Calculated properties

r²SCAN+rVV10 predicts that PdMo(NH3)4O4 [I41/amd] has a shear modulus of 8.0 GPa, a Young's modulus of 22.1 GPa, a Poisson ratio of 0.39, a density of 2.63 g/cm³, a hydrostatic bulk modulus of 31.8 GPa and a universal anisotropy index of 12.

r2SCAN meta-GGA gives UIrSi [Pnma] a shear modulus of 59.7 GPa, a Young's modulus of 160 GPa, a Poisson ratio of 0.34, a density of 13.8 g/cm³, a hydrostatic bulk modulus of 158 GPa and a universal anisotropy index of 0.20.

r2SCAN meta-GGA gives Sr2GeSi [Amm2] a shear modulus of 32.5 GPa, a Young's modulus of 78.4 GPa, a Poisson ratio of 0.21, a density of 4.06 g/cm³, a hydrostatic bulk modulus of 44.3 GPa and a universal anisotropy index of 0.22.

r2SCAN meta-GGA gives CaCu2F6 [C2/m] a shear modulus of 19.9 GPa, a Young's modulus of 53.3 GPa, a Poisson ratio of 0.34, a density of 3.85 g/cm³, a hydrostatic bulk modulus of 52.4 GPa and a universal anisotropy index of 5.8.

r2SCAN meta-GGA gives ScAu4In [C2/m] a shear modulus of 32.1 GPa, a Young's modulus of 88.2 GPa, a Poisson ratio of 0.37, a density of 14 g/cm³, a hydrostatic bulk modulus of 112 GPa and a universal anisotropy index of 2.0.

r2SCAN meta-GGA gives Ni2Pt2GeSi [P4mm] a shear modulus of 63.7 GPa, a Young's modulus of 174 GPa, a Poisson ratio of 0.37, a density of 12.8 g/cm³, a hydrostatic bulk modulus of 214 GPa and a universal anisotropy index of 0.33.

r²SCAN+rVV10 predicts that Sc2SbTe [P4/mmm] has a shear modulus of 42.8 GPa, a Young's modulus of 107 GPa, a Poisson ratio of 0.25, a density of 5.61 g/cm³, a hydrostatic bulk modulus of 72.1 GPa and a universal anisotropy index of 1.2.

r2SCAN meta-GGA predicts that Ni2InSe3 [P-3m1] has a shear modulus of 31.8 GPa, a Young's modulus of 81.7 GPa, a Poisson ratio of 0.28, a density of 6.82 g/cm³, a hydrostatic bulk modulus of 62.5 GPa and a universal anisotropy index of 0.61.

r2SCAN meta-GGA predicts that SrPd4As3 [P4/mmm] has a shear modulus of 33.1 GPa, a Young's modulus of 89.9 GPa, a Poisson ratio of 0.36, a density of 8.19 g/cm³, a hydrostatic bulk modulus of 105 GPa and a universal anisotropy index of 0.29.

r2SCAN meta-GGA predicts that Sc2PtGe [P21/m] has a shear modulus of 55.9 GPa, a Young's modulus of 144 GPa, a Poisson ratio of 0.29, a density of 7.78 g/cm³, a hydrostatic bulk modulus of 109 GPa and a universal anisotropy index of 0.80.

r2SCAN meta-GGA gives YbMgSi [Pnma] a shear modulus of 44.1 GPa, a Young's modulus of 106 GPa, a Poisson ratio of 0.20, a density of 5.73 g/cm³, a hydrostatic bulk modulus of 57.7 GPa and a universal anisotropy index of 0.22.

r2SCAN meta-GGA gives CaAgTeF [P4/nmm] a shear modulus of 26.2 GPa, a Young's modulus of 68.4 GPa, a Poisson ratio of 0.30, a density of 5.87 g/cm³, a hydrostatic bulk modulus of 58.1 GPa and a universal anisotropy index of 0.13.

r2SCAN meta-GGA predicts that LiSr3IrO6 [C2/c] has a shear modulus of 53.7 GPa, a Young's modulus of 138 GPa, a Poisson ratio of 0.28, a density of 6.21 g/cm³, a hydrostatic bulk modulus of 105 GPa and a universal anisotropy index of 0.14.

r2SCAN meta-GGA predicts that SrYMg4 [F-43m] has a shear modulus of 22.6 GPa, a Young's modulus of 55.8 GPa, a Poisson ratio of 0.24, a density of 2.67 g/cm³, a hydrostatic bulk modulus of 35.3 GPa and a universal anisotropy index of 0.41.

r2SCAN meta-GGA predicts that Co7Si [Fm-3m] has a shear modulus of 85.3 GPa, a Young's modulus of 225 GPa, a Poisson ratio of 0.32, a density of 8.46 g/cm³, a hydrostatic bulk modulus of 205 GPa and a universal anisotropy index of 2.6.

r2SCAN meta-GGA predicts that Ti5Ge4 [Pnma] has a shear modulus of 86.3 GPa, a Young's modulus of 214 GPa, a Poisson ratio of 0.24, a density of 6.12 g/cm³, a hydrostatic bulk modulus of 138 GPa and a universal anisotropy index of 0.08.

r2SCAN meta-GGA predicts that CdZnS2 [P3m1] has a shear modulus of 23.3 GPa, a Young's modulus of 62.5 GPa, a Poisson ratio of 0.34, a density of 4.49 g/cm³, a hydrostatic bulk modulus of 66.1 GPa and a universal anisotropy index of 0.30.

r2SCAN meta-GGA gives Ba2Pd4SnGe3 [P-4m2] a shear modulus of 25.6 GPa, a Young's modulus of 69.4 GPa, a Poisson ratio of 0.36, a density of 7.87 g/cm³, a hydrostatic bulk modulus of 80.1 GPa and a universal anisotropy index of 0.91.

r2SCAN meta-GGA predicts that ZrTiZn6 [P-6m2] has a shear modulus of 35.7 GPa, a Young's modulus of 96.8 GPa, a Poisson ratio of 0.36, a density of 7.22 g/cm³, a hydrostatic bulk modulus of 112 GPa and a universal anisotropy index of 1.3.

r2SCAN meta-GGA gives SrPd4As2 [Cmmm] a shear modulus of 29.4 GPa, a Young's modulus of 78.9 GPa, a Poisson ratio of 0.34, a density of 8.45 g/cm³, a hydrostatic bulk modulus of 82.6 GPa and a universal anisotropy index of 3.6.

r²SCAN+rVV10 gives Ti2SeS3 [R-3m] a shear modulus of 19.6 GPa, a Young's modulus of 50.2 GPa, a Poisson ratio of 0.28, a density of 3.63 g/cm³, a hydrostatic bulk modulus of 30.8 GPa and a universal anisotropy index of 12.

r2SCAN meta-GGA gives Sc2CrCo3 [P63/mmc] a shear modulus of 32.6 GPa, a Young's modulus of 89.0 GPa, a Poisson ratio of 0.37, a density of 6.09 g/cm³, a hydrostatic bulk modulus of 107 GPa and a universal anisotropy index of 2.8.

r2SCAN meta-GGA predicts that La8Ir2Pt3 [C2/m] has a shear modulus of 15.9 GPa, a Young's modulus of 41.4 GPa, a Poisson ratio of 0.30, a density of 8.13 g/cm³, a hydrostatic bulk modulus of 32.0 GPa and a universal anisotropy index of 0.42.

r²SCAN+rVV10 predicts that C12H12CdO6 [C2/c] has a shear modulus of 7.8 GPa, a Young's modulus of 20.4 GPa, a Poisson ratio of 0.30, a density of 2.07 g/cm³, a hydrostatic bulk modulus of 15.6 GPa and a universal anisotropy index of 2.0.

r2SCAN meta-GGA predicts that EuTiO3Cl [C2/m] has a shear modulus of 41.1 GPa, a Young's modulus of 107 GPa, a Poisson ratio of 0.31, a density of 5.09 g/cm³, a hydrostatic bulk modulus of 89.1 GPa and a universal anisotropy index of 0.52.

r2SCAN meta-GGA gives Hf2Co2In [Immm] a shear modulus of 50.0 GPa, a Young's modulus of 134 GPa, a Poisson ratio of 0.34, a density of 11.6 g/cm³, a hydrostatic bulk modulus of 141 GPa and a universal anisotropy index of 0.30.

r2SCAN meta-GGA predicts that Ba4Pd3Pt [Pmm2] has a shear modulus of 15.4 GPa, a Young's modulus of 40.5 GPa, a Poisson ratio of 0.31, a density of 7.28 g/cm³, a hydrostatic bulk modulus of 36.4 GPa and a universal anisotropy index of 0.25.

r2SCAN meta-GGA predicts that Ag3P2O7 [Imma] has a shear modulus of 19.5 GPa, a Young's modulus of 53.5 GPa, a Poisson ratio of 0.37, a density of 4.85 g/cm³, a hydrostatic bulk modulus of 60.4 GPa and a universal anisotropy index of 1.4.

r2SCAN meta-GGA predicts that La2RuZn2 [C2/m] has a shear modulus of 12.2 GPa, a Young's modulus of 34.2 GPa, a Poisson ratio of 0.40, a density of 6.97 g/cm³, a hydrostatic bulk modulus of 55.1 GPa and a universal anisotropy index of 8.6.

r2SCAN meta-GGA gives Ca3Pd4Sn2 [C2/m] a shear modulus of 25.7 GPa, a Young's modulus of 68.4 GPa, a Poisson ratio of 0.33, a density of 6.38 g/cm³, a hydrostatic bulk modulus of 64.3 GPa and a universal anisotropy index of 0.76.

r2SCAN meta-GGA gives TiGaGe [Cmcm] a shear modulus of 78.2 GPa, a Young's modulus of 192 GPa, a Poisson ratio of 0.23, a density of 6.66 g/cm³, a hydrostatic bulk modulus of 113 GPa and a universal anisotropy index of 0.48.

r2SCAN meta-GGA gives MgNb2B6 [P6/mmm] a shear modulus of 233 GPa, a Young's modulus of 533 GPa, a Poisson ratio of 0.14, a density of 5.53 g/cm³, a hydrostatic bulk modulus of 249 GPa and a universal anisotropy index of 0.11.